Computed values

NH2 adlayer on the Al/Sc-terminated Al3Sc(111) surface, in-plane cell area 1.16 nm²; optB88-vdW//rev-vdW-DF2 (remark: not checked against measurements); ΔEf per adsorbate at 0.9 nm^-2 vs. NH3(g) and H2(g), mean -1.10 eV; ΔEf per adsorbate at 3.4 nm^-2 vs. NH3(g) and H2(g), mean -1.10 eV; ΔEf per adsorbate at 5.2 nm^-2 vs. NH3(g) and H2(g), mean -1.01 eV; ΔEf per adsorbate at 6.9 nm^-2 vs. NH3(g) and H2(g), mean -0.97 eV; ΔEf per adsorbate at 8.6 nm^-2 vs. NH3(g) and H2(g), mean -0.95 eV; ΔEf per adsorbate at 10.3 nm^-2 vs. NH3(g) and H2(g), mean -0.93 eV
F adatom layer on NiSi(111) terminated by both Ni and Si atoms, in-plane cell area 1.16 nm²; optB88-vdW//rev-vdW-DF2 (remark: not checked against measurements); mean reaction energy per adsorbate for forming the adlayer from F2(g), at 0.9 nm⁻² -4.52 eV; mean reaction energy per adsorbate for forming the adlayer from F2(g), at 2.6 nm⁻² -4.52 eV; mean reaction energy per adsorbate for forming the adlayer from F2(g), at 5.2 nm⁻² -4.32 eV; mean reaction energy per adsorbate for forming the adlayer from F2(g), at 7.8 nm⁻² -4.14 eV; mean reaction energy per adsorbate for forming the adlayer from F2(g), at 10.4 nm⁻² -3.97 eV
adsorbed layer of NH2 on Si-terminated Mo3Si(110), in-plane cell area 1.35 nm²; optB88-vdW//rev-vdW-DF2 (remark: not checked against measurements); ΔEf per adsorbate at 0.7 nm^-2 vs. NH3(g) and H2(g), mean -0.88 eV; ΔEf per adsorbate at 3.0 nm^-2 vs. NH3(g) and H2(g), mean -0.86 eV; ΔEf per adsorbate at 4.4 nm^-2 vs. NH3(g) and H2(g), mean -0.79 eV; ΔEf per adsorbate at 5.9 nm^-2 vs. NH3(g) and H2(g), mean -0.74 eV; ΔEf per adsorbate at 8.9 nm^-2 vs. NH3(g) and H2(g), mean -0.60 eV; ΔEf per adsorbate at 10.3 nm^-2 vs. NH3(g) and H2(g), mean -0.51 eV
Cp/Co(0001), in-plane cell area 0.85 nm²; optB88-vdW//rev-vdW-DF2 (remark: not checked against measurements; a forced packing, past saturation); ΔEf per adsorbate at 4.7 nm^-2 vs. CH4(g) and H2(g), mean 5.52 eV